Calculated properties

When O substituting for one Si atom at a depth of 2.8 Å in Si/Ti-terminated C54-TiSi2(131) (lattice parameters a < b < c, O moves off the lattice site on relaxation) is calculated with rev-vdW-DF2 (remark: this method missed its lab check on pure metals), the substitution energy (O taken from gaseous H2O minus H2, Si returned to solid Si) is 1.32 eV and the segregation energy (from the like site 4.6 Å deep, negative if this site is favored) is -0.38 eV. When a C atom (bonded to 3 H and C; one of 2 alike) of intact adsorbed acetylacetone (enol) on clean NiSi(010) surface (indexed in Pnma with b as the shortest axis) (θ = 0.89 nm⁻²) is calculated with r²SCAN ΔSCF on r²SCAN+rVV10 geometries (remark: not checked against measurements; the thin slab distorts; the surface is metastable, as it has a lower form), the core-level C 1s binding-energy shift (relative to C bonded to 3 H and C in gaseous Hacac, 1.50 Å from its heavy neighbour, after adding the adsorbate-free surface's work function) is -1.04 eV, the initial-state part of the C 1s shift (relative to C bonded to 3 H and C in gaseous Hacac, 1.50 Å from its heavy neighbour, after adding the adsorbate-free surface's work function) is 0.96 eV and the final-state (screening) part of the C 1s shift (relative to C bonded to 3 H and C in gaseous Hacac, 1.50 Å from its heavy neighbour, after adding the adsorbate-free surface's work function) is -2.00 eV. When the reaction GeH3CH3(g) → GeH2CH3* + H* (dissociative adsorption) at two neighbouring rebonded atoms at a step's foot (bare Si and bare Si) on H-covered Si(001)-(2×1) with rebonded SB step edges, apart from the reacting sites (4.73 nm² supercell) is calculated with rev-vdW-DF2//r²SCAN+rVV10 (remark: not checked against measurements), the adsorption energy before reaction (negative if bound) is -0.59 eV and the reaction energy (from the separated reactants to the product) is -2.66 eV. When La_Hf in the Mo(110)–m-HfO2(010)–Mo(110) capacitor stack (interface 1, m-HfO2 side, 10.4 Å from the electrode's surface plane, site bonded to 7 O, 9.4×10¹³ /cm²) is calculated with LAK (remark: one site in one model; not checked against measurements), the formation energy at the electrode's Fermi level (against double hcp La and hcp Hf) is 1.39 eV. We ran B2GP-PLYP-D3(BJ)//ωB97X-D3(BJ) on the gas-phase dissociative ionization e⁻ + MoCp2Cl2 → MoCpCl2⁺ + Cp + 2 e⁻ (remark: not checked against measurements) and found that its thermochemical threshold energy at 0 K is 10.24 eV. When F on O's site in amorphous In2O3 (at an O site originally bonded to In at 2.07 Å, In at 2.08 Å, In at 2.14 Å) is calculated with DD-PBE0 (remark: a learned potential made the glass; not checked against measurements; one site in one model), the reaction energy of filling the O vacancy (negative if favourable) (from ½F2, charge 0 when empty and +1 when filled, Fermi level at the conduction band minimum) is -4.82 eV and the reaction energy of filling the O vacancy (negative if favourable) (from ½F2, charge +2 when empty and +1 when filled, Fermi level at the conduction band minimum) is -4.29 eV. When the reaction SiH3* → SiH2* + H* on Ir(111) is calculated with r²SCAN+rVV10//rev-vdW-DF2 (remark: the same calculation in rev-vdW-DF2 missed its lab check; no saddle was found on the path), the energy of the proposed path's top above the adsorbed reactant is 0.00 eV. We ran ωB97X-D3(BJ) on gaseous GeF2Br2⁺ (doublet, cation of: dibromodifluorogermane) and found that its Hirshfeld charge on the Ge atom is 0.68 e, its Hirshfeld charge on each F atom is -0.14 e, its Hirshfeld charge on each Br atom is 0.30 e, its Hirshfeld spin population on the Ge atom is 0.01, its Hirshfeld spin population on each F atom is 0.00 and its Hirshfeld spin population on each Br atom is 0.50. When the reaction AlH(N(CH3)2)* → AlH* + N(CH3)2* on Al-terminated γ-TiAl(110) is calculated with optB88-vdW//rev-vdW-DF2 (remark: this method puts whole depositions too far uphill), the reaction energy (each species adsorbed separately) is 0.23 eV. We ran transition-state theory on rev-vdW-DF2//r²SCAN+rVV10 on the reaction Ru(EtCp)(dmpd) → C14H19Ru* + H* (by C-H scission; Ru(EtCp)(dmpd) = (2,4-dimethylpentadienyl)(ethylcyclopentadienyl)ruthenium) at a full inhibitor layer of trimethoxy(propyl)silane (bound by Si(nPr)(OMe)3 → SiC6H15O3* + ½ H2; 1.9 per nm²), less one molecule per cell, on clean (0001) facet of Ru (in-plane cell area 1.57 nm², pressure of the gas 10 Pa) (remark: not checked against measurements; with estimated vibrations) and found that its Arrhenius activation energy of the reaction from the adsorbed state (250 °C) is 0.23 eV, its log10 of the rate constant of the reaction from the adsorbed state in s⁻¹ (250 °C) is 10.9, its log10 of the reverse rate constant in s⁻¹ (250 °C) is 7.6 and its log10 of the reaction probability per collision (250 °C) is 0.0. We ran DD-PBE0 + transition-state theory with r²SCAN prefactors on oxygen vacancy in amorphous In–Zn–O (In:Zn = 5:1) (structure 4, 174 atoms per cell) (remark: a learned potential made the glass; not checked against measurements; corrected for the glass's own relaxation) and found that its log10 of the defect's diffusivity in cm²/s (charge +2, at 100 °C) is -18.1, its log10 of the defect's diffusivity in cm²/s (charge +2, at 200 °C) is -14.8, its log10 of the defect's diffusivity in cm²/s (charge +2, at 300 °C) is -12.6 and its log10 of the defect's diffusivity in cm²/s (charge +2, at 400 °C) is -11.1. We ran a mean-field microkinetic model on RPBE//rev-vdW-DF2 (worse than guessing on published processes) on plasma-free ALD of Mo metal on Mo(110) by successive pulses of MoO2Br2, O2 and NH3 (doses: 10 Pa for 2 s then 100 Pa for 10 s then 100 Pa for 10 s, with 5 s purges) (remark: this model missed its lab check; saturation is unsure, as dense layers rebuild the surface; no growth of Mo, with solid Mo4O11 favoured; that may be false, as this functional puts deposition too far uphill) and found that its net Mo growth per cycle (100 °C) is 0.00 atoms/nm², its net Mo growth per cycle (200 °C) is 0.00 atoms/nm², its net Mo growth per cycle (300 °C) is 0.00 atoms/nm² and its net Mo growth per cycle (400 °C) is 0.00 atoms/nm². We ran r²SCAN+rVV10 on a self-standing TiO2(001) film of 6 cationic layers derived from the bulk brookite structure (indexed with a = 9.2 Å, b = 5.4 Å, c = 5.1 Å, coverage of 2 HCl per 50 Å² on each surface) (remark: not checked against measurements) and found that its mean cation Bader charge in cation layer 1 (counted from the surface, mean of both faces) is 2.30 e, its mean cation Bader charge in cation layer 2 (counted from the surface, mean of both faces) is 2.34 e and its mean cation Bader charge in cation layer 3 (counted from the surface, mean of both faces) is 2.35 e. We ran r2SCAN on an In atom (bonded to 6 O at 2.11 to 2.41 Å) in amorphous oxide with a metal composition of In:Ga:Zn = 1:2:1 (pristine, quenched model 4) (remark: such values missed their lab check, which had only other elements; a learned potential made the glass) and found that its quadrupole coupling C_Q of ¹¹⁵In is 133 MHz and its field-gradient asymmetry η is 0.58. When the dissociation of gaseous YBr2(NH2) into YBr2 and NH2 is calculated with PBE0-D3(BJ)//ωB97X-D3(BJ) (remark: not checked against measurements), the bond dissociation energy at 0 K is 4.24 eV. When the reaction Ta(NMe2)5 → Ta(NMe2)4* + NMe2* (with one of the surface's OH pulled off it and onto the Ta, so that the unit has no bond to the surface; Ta(NMe2)5 = pentakis(dimethylamido)tantalum) on a-HfO2 with a surface OH coverage of 6.7 per nm² (surface cell area 1.19 nm²) is calculated with rev-vdW-DF2//r²SCAN+rVV10 (remark: not checked against measurements; a product has no bond to the surface, and might desorb; one patch of a glass that a learned potential made), the reaction energy (from the separated reactants to the adsorbed products) is -0.71 eV.